Computed values

Calculations on Cd5SeTe4 in R3m (-1% biaxial strain in the (0001) plane) with DFT-r2SCAN (remark: without LO-TO splitting) yield a maximum zone-center phonon frequency (no LO-TO splitting) of 185 cm-1. Calculations on AlB2-type manganese diboride in P6/mmm (uniaxially strained by +0.75% along [1-100]) with DFT-PBEsol yield a total magnetic moment per atom of 0.00 Bohr magnetons per atom. When unstrained MnB2 (AlB2 type, P6/mmm) is measured, the saturation moment per atom is 0.0833 μB (bulk magnetic measurements).